## α-cristobalite SiO2(101) with 4.9 single silanols per nm², band of the Si-O stretch of OH bonded to Si (mixed with the bend of OH bonded to Si; motion of the slab's own bonds; 5 modes per cell) at the reacting site before the step O-SiMe3* + Sn(NMe2)4 → O-Sn(NMe2)3* + SiMe3(NMe2) (earlier: SiMe3(NMe2) binds at O-H and loses NMe2 as HNMe2), 1.6 nm² cell
r2SCAN+rVV10 results
remark: such values missed their lab check in r2SCAN+rVV10
harmonic wavenumber (intensity-weighted mean): 925 cm-1
harmonic wavenumber with D in place of H: 900 cm-1